DFT results

Within r2SCAN meta-GGA, a Zn atom (neighbours O at 1.95, 1.99, 2.01 and 2.01 Å; nearest metal In at 3.07 Å; 2.89 Å from the defect) at an O vacancy (charge +2; the missing O was bonded to 2 In and 1 Ga; nearest metals In at 1.4 Å, In at 2.5 Å, Zn at 2.9 Å, Ga at 3.0 Å and Zn at 3.3 Å) in amorphous InGaZnO_x (In/Ga/Zn molar ratio 5/1/3) (remark: not checked against measurements; a learned potential made the glass; includes a lasting rearrangement of the glass; without the cell's charged background, about 0.2 eV higher per unit of positive charge; with the core hole its sign may differ) is found to have a Zn 1s XPS binding energy shift (initial-state approximation) referenced to the mean of all Zn sites in the defect-free film of -0.24 eV and an initial-state contribution to the Zn 1s binding energy shift, referenced to the same atom with no defect present of -0.39 eV.
Within r2SCAN meta-GGA, a Zn atom (bonded to 4 O and 1 H; to 4 O without the defect; 1.78 Å from the defect) at an O vacancy with one H 2.7 Å away (charge -1; as H on metal; the missing O was bonded to 4 Zn; the metals nearest to the vacant site are Zn at 1.6 Å, Zn at 1.7 Å, Zn at 1.7 Å, Zn at 2.8 Å and Zn at 3.1 Å) in amorphous oxide of In and Zn in the atomic ratio 1:5 (remark: not checked against measurements; a learned potential made the glass; metals trap two of the electrons, and in HSE06 such forms are almost never as stable as charge +1; without the cell's charged background, about 0.2 eV higher per unit of positive charge; with the core hole its sign may differ) is found to have a Zn 1s XPS binding energy shift (initial-state approximation) referenced to the mean of all Zn sites in the defect-free film of 0.08 eV and an initial-state contribution to the Zn 1s binding energy shift, referenced to the same atom with no defect present of -0.20 eV.
A Zn atom (bonded to 4 O; 3.43 Å from the defect) at an O vacancy holding one H (charge -1; as H on metal; the missing O was bonded to 1 Ga and 3 Zn; nearest metals Zn at 1.6 Å, Zn at 2.2 Å, Zn at 2.2 Å, Ga at 2.3 Å and Zn at 3.3 Å) in amorphous oxide of Ga and Zn in the atomic ratio 1:5 was studied in r2SCAN meta-GGA (remark: not checked against measurements; a learned potential made the glass; it may ionize in a larger cell; metals trap two of the electrons, and in HSE06 such forms are almost never as stable as charge +1; without the cell's charged background, about 0.2 eV higher per unit of positive charge; with the core hole its sign may differ), where its Zn 1s XPS binding energy shift (initial-state approximation) referenced to the mean of all Zn sites in the defect-free film equals -0.52 eV and its initial-state contribution to the Zn 1s binding energy shift, referenced to the same atom with no defect present equals -0.70 eV.
Within r2SCAN meta-GGA, a Zn atom (neighbours O at 1.95, 1.98 and 2.02 Å; H at 1.75 Å; nearest metal Zn at 3.11 Å; 1.75 Å from the defect) at interstitial H (charge -1; as H on metal; nearest metals Zn at 1.7 Å, In at 1.9 Å, Zn at 2.9 Å, Zn at 3.4 Å and Ga at 3.5 Å) in amorphous InGaZnO_x (In/Ga/Zn molar ratio 2/1/3) (remark: not checked against measurements; a learned potential made the glass; usually not the lowest form at this charge; includes a lasting rearrangement of the glass; without the cell's charged background, about 0.2 eV higher per unit of positive charge; with the core hole its sign may differ) is found to have a Zn 1s XPS binding energy shift (initial-state approximation) referenced to the mean of all Zn sites in the defect-free film of 0.83 eV and an initial-state contribution to the Zn 1s binding energy shift, referenced to the same atom with no defect present of 0.52 eV.
A Zn atom (bonded to 4 O; 3.74 Å from the defect) at an O vacancy holding one H (charge +1; as H on metal; the missing O was bonded to 1 Ga and 2 Zn; nearest metals Ga at 1.7 Å, Zn at 2.0 Å, Zn at 2.2 Å, Zn at 2.9 Å and Zn at 3.8 Å) in amorphous oxide of Ga and Zn in the atomic ratio 1:1 was studied in r2SCAN meta-GGA (remark: not checked against measurements; a learned potential made the glass; without the cell's charged background, about 0.2 eV higher per unit of positive charge; with the core hole its sign may differ), where its Zn 1s XPS binding energy shift (initial-state approximation) referenced to the mean of all Zn sites in the defect-free film equals -0.10 eV and its initial-state contribution to the Zn 1s binding energy shift, referenced to the same atom with no defect present equals 0.08 eV.
A Zn atom (bonded to 4 O; 3.30 Å from the defect) at interstitial H (charge -1; as a hydroxyl; nearest metals Ga at 2.4 Å, Ga at 2.5 Å, Zn at 2.8 Å, Ga at 2.8 Å and Zn at 3.3 Å) in amorphous oxide of Ga and Zn in the atomic ratio 1:2 was studied in r2SCAN meta-GGA (remark: not checked against measurements; a learned potential made the glass; it may ionize in a larger cell; metals trap two of the electrons, and in HSE06 such forms are almost never as stable as charge +1; includes a lasting rearrangement of the glass; without the cell's charged background, about 0.2 eV higher per unit of positive charge; with the core hole its sign may differ), where its Zn 1s XPS binding energy shift (initial-state approximation) referenced to the mean of all Zn sites in the defect-free film equals -0.36 eV and its initial-state contribution to the Zn 1s binding energy shift, referenced to the same atom with no defect present equals -0.64 eV.
A Zn atom (bonded to 4 O and 1 H; to 4 O without the defect; 1.70 Å from the defect) at an O vacancy holding two H (charge 0; as two H on metals; the missing O was bonded to 2 In, 1 Ga and 1 Zn; nearest metals In at 2.0 Å, In at 2.2 Å, Ga at 2.3 Å, Zn at 2.8 Å and Ga at 3.3 Å) in amorphous InGaZnO_x (In/Ga/Zn molar ratio 3/1/2) was studied in r2SCAN meta-GGA (remark: not checked against measurements; a learned potential made the glass; includes a lasting rearrangement of the glass; with the core hole its sign may differ), where its Zn 1s XPS binding energy shift (initial-state approximation) referenced to the mean of all Zn sites in the defect-free film equals 0.28 eV and its initial-state contribution to the Zn 1s binding energy shift, referenced to the same atom with no defect present equals 0.77 eV.
A Zn atom (bonded to 4 O; 3.81 Å from the defect) at an O vacancy (charge +2; the missing O was bonded to 2 In and 2 Zn; nearest metals Zn at 2.3 Å, Zn at 2.3 Å, In at 2.7 Å, In at 3.0 Å and Zn at 3.0 Å) in amorphous oxide of In and Zn in the atomic ratio 1:2 was studied in r2SCAN meta-GGA (remark: not checked against measurements; a learned potential made the glass; without the cell's charged background, about 0.2 eV higher per unit of positive charge; with the core hole its sign may differ), where its Zn 1s XPS binding energy shift (initial-state approximation) referenced to the mean of all Zn sites in the defect-free film equals -0.14 eV and its initial-state contribution to the Zn 1s binding energy shift, referenced to the same atom with no defect present equals -0.05 eV.
A Zn atom (neighbours O at 2.08, 2.08, 2.09, 2.09, 2.13 and 2.47 Å; nearest metal In at 2.99 Å) in amorphous In-Ga-Zn oxide (In:Ga:Zn = 3:2:1) (defect-free, quenched sample 5) was studied in r2SCAN meta-GGA (remark: not checked against measurements; a learned potential made the glass), where its Zn 1s XPS binding energy shift (initial-state approximation) referenced to the mean of all Zn sites in the defect-free film equals -0.06 eV.
A Zn atom (bonded to 5 O and 1 H; to 5 O without the defect; 1.77 Å from the defect) at interstitial H (charge -1; as H on metal; nearest metals Zn at 1.7 Å, Zn at 1.8 Å, Zn at 2.4 Å, Zn at 3.0 Å and Zn at 3.3 Å) in amorphous oxide of In and Zn in the atomic ratio 1:3 was studied in r2SCAN meta-GGA (remark: not checked against measurements; a learned potential made the glass; it may ionize in a larger cell; usually not the lowest form at this charge; without the cell's charged background, about 0.2 eV higher per unit of positive charge; with the core hole its sign may differ), where its Zn 1s XPS binding energy shift (initial-state approximation) referenced to the mean of all Zn sites in the defect-free film equals -0.07 eV and its initial-state contribution to the Zn 1s binding energy shift, referenced to the same atom with no defect present equals 0.12 eV.
Within r2SCAN meta-GGA, a Zn atom (bonded to 5 O; 3.87 Å from the defect) at an O vacancy holding one H (charge -1; as H on metal; the missing O was bonded to 1 In and 2 Ga; nearest metals In at 1.7 Å, Ga at 1.9 Å, Ga at 1.9 Å, Ga at 3.2 Å and Ga at 3.6 Å) in amorphous InGaZnO_x (In/Ga/Zn molar ratio 1/4/1) (remark: not checked against measurements; a learned potential made the glass; metals trap two of the electrons, and in HSE06 such forms are almost never as stable as charge +1; without the cell's charged background, about 0.2 eV higher per unit of positive charge; with the core hole its sign may differ) is found to have a Zn 1s XPS binding energy shift (initial-state approximation) referenced to the mean of all Zn sites in the defect-free film of -0.39 eV and an initial-state contribution to the Zn 1s binding energy shift, referenced to the same atom with no defect present of 0.02 eV.
A Zn atom (bonded to 4 O; 3.26 Å from the defect) at an O vacancy (charge +2; the missing O was bonded to 1 In, 1 Ga and 2 Zn; nearest metals Zn at 1.5 Å, Ga at 2.3 Å, In at 2.4 Å, Ga at 3.2 Å and Zn at 3.3 Å) in a-InGaZnO4 at a low density of 5.53 g/cm³ was studied in r2SCAN meta-GGA (remark: not checked against measurements; a learned potential made the glass; without the cell's charged background, about 0.2 eV higher per unit of positive charge; with the core hole its sign may differ), where its Zn 1s XPS binding energy shift (initial-state approximation) referenced to the mean of all Zn sites in the defect-free film equals -0.46 eV and its initial-state contribution to the Zn 1s binding energy shift, referenced to the same atom with no defect present equals 0.04 eV.
Within r2SCAN meta-GGA, a Zn atom (bonded to 4 O; 3.34 Å from the defect) at an O vacancy (charge 0; the missing O was bonded to 2 Ga and 1 Zn; nearest metals Ga at 1.4 Å, Zn at 1.7 Å, Ga at 1.8 Å, Zn at 3.3 Å and Ga at 3.5 Å) in amorphous oxide of Ga and Zn in the atomic ratio 2:1 (remark: not checked against measurements; a learned potential made the glass; with the core hole its sign may differ) is found to have a Zn 1s XPS binding energy shift (initial-state approximation) referenced to the mean of all Zn sites in the defect-free film of -0.20 eV and an initial-state contribution to the Zn 1s binding energy shift, referenced to the same atom with no defect present of -0.03 eV.
Within r2SCAN meta-GGA, a Zn atom (bonded to 4 O; 2.40 Å from the defect) at interstitial H (charge +1; as a hydroxyl; nearest metals Zn at 2.3 Å, Zn at 2.4 Å, Ga at 2.8 Å, Zn at 3.1 Å and Ga at 3.2 Å) in amorphous InGaZnO_x (In/Ga/Zn molar ratio 1/1/2) (remark: not checked against measurements; a learned potential made the glass; without the cell's charged background, about 0.2 eV higher per unit of positive charge; with the core hole its sign may differ) is found to have a Zn 1s XPS binding energy shift (initial-state approximation) referenced to the mean of all Zn sites in the defect-free film of 0.13 eV and an initial-state contribution to the Zn 1s binding energy shift, referenced to the same atom with no defect present of 0.13 eV.
A Zn atom (bonded to 5 O; to 4 O without the defect; 3.57 Å from the defect) at an O vacancy with one H 2.0 Å away (charge -1; as H on metal; the missing O was bonded to 3 In and 1 Zn; the metals nearest to the vacant site are Zn at 1.5 Å, In at 2.0 Å, In at 2.3 Å, In at 2.8 Å and In at 3.0 Å) in amorphous oxide of In and Zn in the atomic ratio 1:1 was studied in r2SCAN meta-GGA (remark: not checked against measurements; a learned potential made the glass; it may ionize in a larger cell; metals trap two of the electrons, and in HSE06 such forms are almost never as stable as charge +1; without the cell's charged background, about 0.2 eV higher per unit of positive charge; with the core hole its sign may differ), where its Zn 1s XPS binding energy shift (initial-state approximation) referenced to the mean of all Zn sites in the defect-free film equals -0.06 eV and its initial-state contribution to the Zn 1s binding energy shift, referenced to the same atom with no defect present equals -0.02 eV.
A Zn atom (bonded to 5 O; 3.60 Å from the defect) at an O vacancy holding two H (charge 0; as two H on metals; the missing O was bonded to 1 In and 2 Zn; nearest metals Zn at 1.9 Å, In at 2.1 Å, Zn at 2.1 Å, Zn at 2.8 Å and Zn at 3.0 Å) in amorphous InGaZnO_x (In/Ga/Zn molar ratio 5/1/6) was studied in r2SCAN meta-GGA (remark: not checked against measurements; a learned potential made the glass; includes a lasting rearrangement of the glass; with the core hole its sign may differ), where its Zn 1s XPS binding energy shift (initial-state approximation) referenced to the mean of all Zn sites in the defect-free film equals 0.01 eV and its initial-state contribution to the Zn 1s binding energy shift, referenced to the same atom with no defect present equals 0.02 eV.
Within r2SCAN meta-GGA, a Zn atom (bonded to 5 O; 2.59 Å from the defect) at interstitial H (charge -1; as a hydroxyl; nearest metals In at 2.3 Å, Zn at 2.3 Å, Zn at 2.6 Å, In at 2.7 Å and In at 2.8 Å) in amorphous In-Ga-Zn oxide (In:Ga:Zn = 3:1:1) (remark: not checked against measurements; a learned potential made the glass; it may ionize in a larger cell; metals trap two of the electrons, and in HSE06 such forms are almost never as stable as charge +1; without the cell's charged background, about 0.2 eV higher per unit of positive charge; with the core hole its sign may differ) is found to have a Zn 1s XPS binding energy shift (initial-state approximation) referenced to the mean of all Zn sites in the defect-free film of 0.10 eV and an initial-state contribution to the Zn 1s binding energy shift, referenced to the same atom with no defect present of 0.05 eV.
A Zn atom (bonded to 4 O; 3.57 Å from the defect) at interstitial H (charge -1; as H on metal; nearest metals Zn at 1.6 Å, Zn at 1.9 Å, Zn at 2.7 Å, Ga at 2.9 Å and Zn at 3.3 Å) in amorphous InGaZnO_x (In/Ga/Zn molar ratio 1/3/6) was studied in r2SCAN meta-GGA (remark: not checked against measurements; a learned potential made the glass; usually not the lowest form at this charge; includes a lasting rearrangement of the glass; without the cell's charged background, about 0.2 eV higher per unit of positive charge; with the core hole its sign may differ), where its Zn 1s XPS binding energy shift (initial-state approximation) referenced to the mean of all Zn sites in the defect-free film equals 0.04 eV and its initial-state contribution to the Zn 1s binding energy shift, referenced to the same atom with no defect present equals -0.26 eV.
A Zn atom (bonded to 4 O; 2.60 Å from the defect) at interstitial H (charge -1; as a hydroxyl; nearest metals Zn at 2.5 Å, Zn at 2.6 Å, Zn at 2.6 Å, In at 2.7 Å and In at 2.8 Å) in amorphous oxide of In and Zn in the atomic ratio 2:1 was studied in r2SCAN meta-GGA (remark: not checked against measurements; a learned potential made the glass; it may ionize in a larger cell; metals trap two of the electrons, and in HSE06 such forms are almost never as stable as charge +1; without the cell's charged background, about 0.2 eV higher per unit of positive charge; with the core hole its sign may differ), where its Zn 1s XPS binding energy shift (initial-state approximation) referenced to the mean of all Zn sites in the defect-free film equals 0.45 eV and its initial-state contribution to the Zn 1s binding energy shift, referenced to the same atom with no defect present equals 0.04 eV.
A Zn atom (bonded to 4 O; to 5 O without the defect; 3.37 Å from the defect) at an O vacancy (charge +2; the missing O was bonded to 2 In, 1 Ga and 1 Zn; nearest metals Ga at 1.6 Å, Zn at 2.1 Å, In at 2.6 Å, In at 2.8 Å and Zn at 3.4 Å) in amorphous InGaZnO_x (In/Ga/Zn molar ratio 2/1/2) was studied in r2SCAN meta-GGA (remark: not checked against measurements; a learned potential made the glass; without the cell's charged background, about 0.2 eV higher per unit of positive charge; with the core hole its sign may differ), where its Zn 1s XPS binding energy shift (initial-state approximation) referenced to the mean of all Zn sites in the defect-free film equals 0.31 eV and its initial-state contribution to the Zn 1s binding energy shift, referenced to the same atom with no defect present equals 0.61 eV.
A Zn atom (with a share of the trapped electrons; neighbours O at 1.90, 2.03 and 2.15 Å; nearest metal Ga at 2.41 Å; 1.73 Å from the defect) at an O vacancy (charge 0; the missing O was bonded to 2 In, 1 Ga and 1 Zn; nearest metals Zn at 1.7 Å, Ga at 2.0 Å, In at 2.4 Å, In at 2.6 Å and Ga at 3.2 Å) in amorphous InGaZnO_x (In/Ga/Zn molar ratio 4/1/1) was studied in r2SCAN meta-GGA (remark: not checked against measurements; a learned potential made the glass; with the core hole its sign may differ), where its Zn 1s XPS binding energy shift (initial-state approximation) referenced to the mean of all Zn sites in the defect-free film equals 1.03 eV and its initial-state contribution to the Zn 1s binding energy shift, referenced to the same atom with no defect present equals 0.53 eV.
A Zn atom (bonded to 4 O; 3.44 Å from the defect) at an O vacancy holding one H (charge -1; as H on metal; the missing O was bonded to 2 In, 1 Ga and 1 Zn; nearest metals Ga at 2.1 Å, In at 2.2 Å, Zn at 2.2 Å, In at 2.4 Å and Zn at 3.2 Å) in amorphous InGaZnO_x (In/Ga/Zn molar ratio 1/3/2) was studied in r2SCAN meta-GGA (remark: not checked against measurements; a learned potential made the glass; it may ionize in a larger cell; metals trap two of the electrons, and in HSE06 such forms are almost never as stable as charge +1; without the cell's charged background, about 0.2 eV higher per unit of positive charge; with the core hole its sign may differ), where its Zn 1s XPS binding energy shift (initial-state approximation) referenced to the mean of all Zn sites in the defect-free film equals -0.31 eV and its initial-state contribution to the Zn 1s binding energy shift, referenced to the same atom with no defect present equals 0.10 eV.
A Zn atom (bonded to 4 O; 3.01 Å from the defect) at interstitial H (charge -1; as H on metal; nearest metals Zn at 1.6 Å, Zn at 1.7 Å, In at 2.9 Å, In at 2.9 Å and Zn at 3.0 Å) in amorphous In-Ga-Zn oxide (In:Ga:Zn = 1:1:4) was studied in r2SCAN meta-GGA (remark: not checked against measurements; a learned potential made the glass; usually not the lowest form at this charge; without the cell's charged background, about 0.2 eV higher per unit of positive charge; with the core hole its sign may differ), where its Zn 1s XPS binding energy shift (initial-state approximation) referenced to the mean of all Zn sites in the defect-free film equals 0.23 eV and its initial-state contribution to the Zn 1s binding energy shift, referenced to the same atom with no defect present equals 0.01 eV.
Within r2SCAN meta-GGA, a Zn atom (bonded to 5 O; 3.41 Å from the defect) at an O vacancy (charge +2; the missing O was bonded to 1 In, 1 Ga and 1 Zn; nearest metals Ga at 1.9 Å, Zn at 2.1 Å, In at 3.0 Å, In at 3.1 Å and In at 3.4 Å) in amorphous InGaZnO_x (In/Ga/Zn molar ratio 1/2/1) (remark: not checked against measurements; a learned potential made the glass; the structure isn't a minimum in HSE06; includes a lasting rearrangement of the glass; without the cell's charged background, about 0.2 eV higher per unit of positive charge; with the core hole its sign may differ) is found to have a Zn 1s XPS binding energy shift (initial-state approximation) referenced to the mean of all Zn sites in the defect-free film of 0.18 eV and an initial-state contribution to the Zn 1s binding energy shift, referenced to the same atom with no defect present of 0.23 eV.